We ran DFT (LDA) on MgGaAlSe2S2 in C2 and found that its orientationally averaged effective hole mass (harmonic average) is 0.502 m_e.
We ran r²SCAN+SOC on Ba2Ag2Cu2SeS3 in Cm and found that its orientationally averaged effective hole mass (harmonic average) is 0.677 m_e.
We ran DFT (PBEsol) on Be2Zn2TeS3 in Cm and found that its orientationally averaged effective hole mass (harmonic average) is 0.338 m_e, its shear modulus (VRH average) is 37.94 GPa, its E_Hill is 97.14 GPa, its maximum zone-centre phonon frequency ω_max of the modelled cell is 527.1 cm⁻¹, its mixing enthalpy with respect to R3m BeZnTe2 and R3m BeZnS2 is 98.61 meV atom⁻¹ and its Hill-averaged Poisson ratio is 0.280.
When AuHgS in C2/m is calculated with DFT (LDA) (remark: doubtful), the orientationally averaged effective hole mass (harmonic average) is 0.424 m_e.
We ran DFT (r2SCAN) on In8AlGaP6Sb4 in C2 and found that its orientationally averaged effective hole mass (harmonic average) is 0.090 m_e and its mixing enthalpy with respect to Imm2 In4GaP3Sb2 and Imm2 In4AlP3Sb2 is 0.295 meV atom⁻¹.
We ran r²SCAN+rVV10 on Ni2Ge3O8 in C2/m (remark: doubtful) and found that its orientationally averaged effective hole mass (harmonic average) is 1.848 m_e.
We ran DFT (LDA) on InAl3As2Sb2 in R3m and found that its orientationally averaged effective hole mass (harmonic average) is 0.122 m_e.
We ran DFT (r2SCAN) on Cu2In5GaP4S4 in I-42m and found that its orientationally averaged effective hole mass (harmonic average) is 0.272 m_e and its mixing enthalpy with respect to P-4m2 CuIn3P2S2 and P-4m2 CuGa3P2S2 is 1.478 meV atom⁻¹.
When CsRbK2Na4Se4 in I4mm is calculated with DFT (r2SCAN), the orientationally averaged effective hole mass (harmonic average) is 1.328 m_e and the mixing enthalpy with respect to P4mm RbKNa2Se2 and P4mm CsKNa2Se2 is 1.074 meV atom⁻¹.
We ran DFT (PBEsol) on MgPbS2 in R-3m and found that its orientationally averaged effective hole mass (harmonic average) is 0.324 m_e, its shear modulus (VRH average) is 35.69 GPa, its E_Hill is 91.12 GPa, its elastic tensor component C11 is 106.5 GPa and its elastic tensor component C12 is 42.24 GPa.
When BaSr3O3 in R3m is calculated with N12, the orientationally averaged effective hole mass (harmonic average) is 1.202 m_e, the shear modulus (VRH average) is 13.16 GPa, the E_Hill is 35.68 GPa, the maximum zone-centre phonon frequency ω_max of the modelled cell is 352.1 cm⁻¹, the mixing enthalpy with respect to P-43m Ba4O3 and P-43m Sr4O3 is 8.058 meV atom⁻¹ and the Hill-averaged Poisson ratio is 0.355.
We ran DFT (PBEsol) on YSc2AlInN5 in C2/m (remark: doubtful) and found that its orientationally averaged effective hole mass (harmonic average) is 0.729 m_e.
We ran DFT (PBEsol) on AgLiCdSiSe2S2 in P1 (remark: doubtful) and found that its orientationally averaged effective hole mass (harmonic average) is 0.961 m_e.
We ran DFT (PBEsol) on Ta2VO6 in C2/m (remark: doubtful: the gap is so narrow that the bands may be inverted) and found that its orientationally averaged effective hole mass (harmonic average) is 4.884 m_e.
When Lu4ZrTi3O14 in R-3m is calculated with DFT (r2SCAN), the orientationally averaged effective hole mass (harmonic average) is 1.350 m_e and the median optical excitation energy is 7.779 eV.
We ran DFT (r2SCAN) on PdPtOCl2 in C2/c and found that its orientationally averaged effective hole mass (harmonic average) is 1.741 m_e and its mixing enthalpy with respect to I41/amd Pd2OCl2 and I41/amd Pt2OCl2 is -2.981 meV atom⁻¹.
We ran vdW-DF-cx on AlGeTe3 in P-31m and found that its orientationally averaged effective hole mass (harmonic average) is 0.304 m_e.
When Pb6S5Te in C2/m is calculated with AM05 (remark: doubtful), the orientationally averaged effective hole mass (harmonic average) is 0.133 m_e.
We ran DFT (LDA) on Rb2AsOF5 in I4mm (remark: doubtful) and found that its orientationally averaged effective hole mass (harmonic average) is 2.681 m_e.
When Be3Se2S in C2/m is calculated with DFT (LDA), the orientationally averaged effective hole mass (harmonic average) is 0.565 m_e and the mixing enthalpy with respect to P-3m1 BeSe and P-3m1 BeS is 1.922 meV atom⁻¹.
We ran TASK on Mg2AgAlSe4 in I-42m and found that its orientationally averaged effective hole mass (harmonic average) is 1.832 m_e.
We ran DFT (r2SCAN) on SrMg2F6 in P-31m (remark: doubtful) and found that its orientationally averaged effective hole mass (harmonic average) is 5.847 m_e.
When FrAgS in Cmcm is calculated with DFT (PBEsol), the orientationally averaged effective hole mass (harmonic average) is 0.986 m_e, the shear modulus (VRH average) is 5.23 GPa, the E_Hill is 13.00 GPa, the Hill-averaged Poisson ratio is 0.243 and the speed of sound (longitudinal, polycrystalline) is 1.622 km s⁻¹.
We ran r²SCAN+SOC on Na2ThAs2 in P-3m1 (remark: doubtful) and found that its orientationally averaged effective hole mass (harmonic average) is 0.492 m_e.
We ran DFT (r2SCAN) on AcLaTl2Te2Se2 in P2/m and found that its orientationally averaged effective hole mass (harmonic average) is 0.293 m_e, its shear modulus (VRH average) is 17.63 GPa, its E_Hill is 44.54 GPa, its mixing enthalpy with respect to P2/m AcLaTl2Se4 and P2/m AcLaTl2Te4 is 31.49 meV atom⁻¹, its Hill-averaged Poisson ratio is 0.263 and its speed of sound (longitudinal, polycrystalline) is 2.867 km s⁻¹.
We ran DFT (PBEsol) on NaLi3O4 in C2/m (remark: doubtful) and found that its orientationally averaged effective hole mass (harmonic average) is 2.873 m_e.
We ran hybrid DFT (HSE06) on Sn2SiN4 in Imma and found that its orientationally averaged effective hole mass (harmonic average) is 0.906 m_e and its mixing enthalpy with respect to Fd-3m Si3N4 and Fd-3m Sn3N4 is 135.4 meV atom⁻¹.
When NaAlSnPbO6 in R3 is calculated with DFT (LDA) (remark: doubtful), the orientationally averaged effective hole mass (harmonic average) is 2.924 m_e.
We ran rVV10 on MgBi2F12 in P-1 (remark: doubtful) and found that its orientationally averaged effective hole mass (harmonic average) is 4.511 m_e.
When Li2BaSiSTe3 in Cm is calculated with HSE12s, the orientationally averaged effective hole mass (harmonic average) is 0.559 m_e.
When antifluorite dimagnesium carbide is calculated with DFT (PBEsol) (remark: doubtful), the orientationally averaged effective hole mass (harmonic average) is 0.338 m_e.
We ran DFT (r2SCAN) on Ca2SnTe3 in Immm and found that its orientationally averaged effective hole mass (harmonic average) is 0.303 m_e.